When an O atom (bonded to 1 In and 2 Ga; 3.39 Å from the defect) at interstitial H (charge +1; as a hydroxyl; nearest metals Ga at 2.4 Å, Zn at 2.5 Å, Ga at 2.5 Å, Ga at 2.8 Å and In at 2.9 Å) in amorphous indium gallium zinc oxide with an atomic ratio of In:Ga:Zn = 2:2:1 is calculated with HSE06 on r²SCAN geometries (remark: such values missed their lab check; a learned potential made the glass; includes a lasting rearrangement of the glass), the quadrupole coupling C_Q of ¹⁷O is 5.48 MHz.
We ran r²SCAN on an O atom (bonded to 1 In, 1 Ga and 1 Zn; 2.76 Å from the defect) at an O vacancy holding one H (charge -1; as H on metal; the missing O was bonded to 1 Ga and 2 Zn; nearest metals Ga at 1.7 Å, Zn at 1.9 Å, Zn at 2.1 Å, Ga at 3.2 Å and Ga at 3.6 Å) in a-InGaZnO4 (remark: such values missed their lab check; a learned potential made the glass; it may ionize in a larger cell; metals trap two of the electrons, and in HSE06 such forms are almost never as stable as charge +1) and found that its quadrupole coupling C_Q of ¹⁷O is 5.16 MHz and its field-gradient asymmetry η is 0.26.